First-principles data

Compound; Space group; Theory; Remark; Total magnetic moment per atom [μB per atom]
SmCo2N2; No. 139; PBEsol; 4f moments left out; 0.00
Lu4Nb3O12(AsO4); No. 1; r2SCAN; -; 0.00
Ag2AlIO6; No. 146; r2SCAN; -; 0.00
Ba3AsBr3; P2/m; r²SCAN+rVV10; -; 0.00
lead chlorocarbonate; No. 127; r²SCAN+rVV10; -; 0.00
CaAlVO5; C2/c; r²SCAN+rVV10; -; 0.00
Th3IrZn3Ga2; P-62m; r2SCAN; -; 0.00
Ba2IrC2; No. 164; PBE; -; 0.00
indium monoselenide; No. 160; HSE06+D3; -; 0.00
IrPS; No. 198; r2SCAN; -; 0.00
CaPdCd2; No. 62; r2SCAN; -; 0.00
CaPb2Po3; No. 164; r²SCAN+rVV10; -; 0.00